At the r2SCAN+D3(BJ) level, Zr3S2Se2Te2 (P3m1) (P3m1 order with 26% unlike pairs) (remark: doubtful: a label or description may not fit the structure that was computed) shows an energy relative to the P3m1 order with 16% unlike pairs of -22.68 meV/atom.